## CsPbSb (Imm2, #44), temperature: 600, doping: 20
scattering in proportion to the density of states in r²SCAN with spin-orbit coupling results
thermoelectric power for 10²⁰ electrons/cm³ at 600 K assuming a relaxation time inversely proportional to the density of states: -230 μV K⁻¹
p-type Seebeck coefficient S (10²⁰ cm⁻³, 600 K, DOS-proportional scattering): 214 μV K⁻¹